At the r2SCAN level, silver at the coincidence-lattice interface of copper (111) with the aluminum-terminated (0001) face of α-phase Al2O3 (substituting on the most open Cu site, one solute atom per 0.72 nm², matched at 13:4 surface cells, rotated by 13.9°, Al2O3 strained by -4.2% and -4.2%) (remark: not checked against measurements; an idealized interface, with no sites tried inside the Al2O3; the cell's two interfaces act on each other across the thin layer) shows an E_seg vs. substitutional solute in bulk Cu (E_seg < 0: segregation favored) of -0.66 eV.
At the RPBE level, P at the coincidence interface of Cu(111) with bcc Ta(110) (one solute atom per 0.78 nm², matched at 14:10 surface cells, rotated by 10.2°, Ta strained by 3.1% and -2.7%) (remark: not checked against measurements; an idealized interface, with no sites tried inside the Ta) shows a solute segregation energy to the lowest-energy site from a substitutional site in bulk Cu (negative if bound) of -0.80 eV.
According to r2SCAN, fcc Cu Σ3(111)[1-10] symmetrical tilt grain boundary with Pd solute (one solute atom per 0.66 nm²) (remark: this method missed its lab check) has a solute segregation energy to the lowest-energy site from a substitutional site in bulk Cu (negative if bound) of 0.01 eV.
According to r2SCAN, Mg segregant at the Ta-terminated Cu(111)/WC-type TaN(0001) coincidence interface (substituting on the most open Cu site, one solute atom per 0.66 nm², matched at 4:3 surface cells, rotated by 30°, TaN strained by -0.6% and -0.6%) (remark: not checked against measurements; an idealized interface, with no sites tried inside the TaN) has an E_seg vs. substitutional solute in bulk Cu (E_seg < 0: segregation favored) of 0.20 eV.
At the r2SCAN level, Mn at the coincidence interface of Cu(001) with TiN(001) (substituting on the most compressed Cu site, one solute atom per 0.83 nm², matched at 13:9 surface cells, rotated by 33.7°, TiN strained by 1.5% and 1.5%) (remark: not checked against measurements; an idealized interface, with no sites tried inside the TiN) shows an E_seg vs. substitutional solute in bulk Cu (E_seg < 0: segregation favored) of -0.05 eV.
At the PBEsol level, Si at the coincidence interface of Cu(111) with Si-terminated 3C-SiC(111) (one solute atom per 0.72 nm², matched at 13:9 surface cells, rotated by 13.9°, SiC strained by -1.4% and -1.4%) (remark: not checked against measurements; an idealized interface, with no sites tried inside the SiC) shows a solute segregation energy to the lowest-energy site from a substitutional site in bulk Cu (negative if bound) of -0.25 eV.
According to r2SCAN+rVV10, Mn at the Cu(111)/bilayer graphene coincidence interface (one solute atom per 0.66 nm², matched at 12:13 surface cells, rotated by 16.1°, graphene strained by -1.5% and -1.5%) (remark: not checked against measurements; an idealized interface, with no sites tried inside the graphene) has a solute segregation energy to the lowest-energy site from a substitutional site in bulk Cu (negative if bound) of -0.08 eV.
According to rev-vdW-DF2, S at the Cu(111)/h-BN interface (coherent, 2 BN layers) (one solute atom per 0.66 nm², matched at 1:1 surface cells, rotated by 0°, BN strained by 0.7% and 0.7%) (remark: not checked against measurements; an idealized interface, with no sites tried inside the BN) has a solute segregation energy to the lowest-energy site from a substitutional site in bulk Cu (negative if bound) of -1.27 eV.